zirconium titanium nitride (Zr$_{2}$Ti$_{3}$N$_{5}$) in R$\bar{3}$m, point defect P$_\text{N}$ (site 3 of 3), 20% P doping
functional: PW91
electronic DOS in a window of about ±0.4 eV centered on the Fermi energy: 0.447 states/eV per atom

Nb1 S1 Se1 in P$\bar{6}$m2, point defect Ta$_\text{Nb}$ (next to 6 S), substituted fraction x = 1/8
functional: DFT-LDA
remark: doubtful
electronic DOS in a window of about ±0.4 eV centered on the Fermi energy: 0.674 states/eV per atom

Fe2 Ge1 Si1 in P$\bar{6}$m2
functional: DFT (PBEsol)
electronic DOS in a window of about ±0.4 eV centered on the Fermi energy: 0.788 states/eV per atom
spin polarization around the Fermi energy: -57.99 %
largest on-site spin moment: 1.213 Bohr magnetons

scandium gold gallium telluride (Sc$_{2}$AuGaTe$_{5}$) in P3m1, neutral point defect Sc$_\text{Au}$, periodic cell with 36 atoms
functional: DFT (PBE)
electronic DOS in a window of about ±0.4 eV centered on the Fermi energy: 0.350 states/eV per atom

1T-vanadium(IV) sulfide in P$\bar{3}$m1, point defect Te$_\text{S}$, substituted fraction x = 1/18
functional: PBE+D3(BJ)
electronic DOS in a window of about ±0.4 eV centered on the Fermi energy: 0.612 states/eV per atom

Sc-Al-Ga compound Sc$_{2}$AlGa$_{3}$ in R$\bar{3}$m
functional: DFT (PBEsol)
electronic DOS in a window of about ±0.4 eV centered on the Fermi energy: 0.484 states/eV per atom
highest Gamma-point phonon wavenumber of the calculated cell: 392.0 cm-1
formation energy referenced to the Fd$\bar{3}$m phases of ScAl$_{2}$ and ScGa$_{2}$: -18.50 meV atom⁻¹

C1 Ge2 Sn3 in F222
functional: DFT (PBEsol)
electronic DOS in a window of about ±0.4 eV centered on the Fermi energy: 0.181 states/eV per atom

tantalum tungsten selenide (TaWSe$_{4}$) in P$\bar{6}$m2
functional: optB88-vdW
electronic DOS in a window of about ±0.4 eV centered on the Fermi energy: 0.372 states/eV per atom

Rh-Cu-Al compound RhCuAl$_{6}$ in P4/mmm, point defect Sn$_\text{Al}$ (next to 9 Al and 4 Rh), substituted fraction x = 1/24
functional: DFT (PBE)
remark: doubtful
electronic DOS in a window of about ±0.4 eV centered on the Fermi energy: 0.414 states/eV per atom

tantalum niobium carbide (TaNbC$_{2}$) in R$\bar{3}$m
functional: DFT (PBEsol)
electronic DOS in a window of about ±0.4 eV centered on the Fermi energy: 0.339 states/eV per atom

TiMo2Si6 in C222, neutral B interstitial, 36-atom cell
functional: r2SCAN+SOC
electronic DOS in a window of about ±0.4 eV centered on the Fermi energy: 0.311 states/eV per atom

dititanium carbide in C2/m, point defect B$_\text{C}$, substituted fraction x = 1/12
functional: revPBE
electronic DOS in a window of about ±0.4 eV centered on the Fermi energy: 0.634 states/eV per atom

Hf1 S1 Te1 in P3m1
functional: DFT (PBE)
electronic DOS in a window of about ±0.4 eV centered on the Fermi energy: 0.203 states/eV per atom

BaSrNbTiO6 in P4/nmm
functional: DFT (PBEsol)
electronic DOS in a window of about ±0.4 eV centered on the Fermi energy: 0.197 states/eV per atom

Ag6AlBi in Pmm2, no. 25, Zn-on-Al substitution, 1/4 substitution
functional: DFT (PBEsol)
electronic DOS in a window of about ±0.4 eV centered on the Fermi energy: 0.273 states/eV per atom

Li-Mg-Pt compound LiMg$_{2}$Pt in R$\bar{3}$m, point defect Pd$_\text{Pt}$, 12.5% Pd doping, +2% biaxial strain in the (111) plane
functional: revPBE
electronic DOS in a window of about ±0.4 eV centered on the Fermi energy: 0.362 states/eV per atom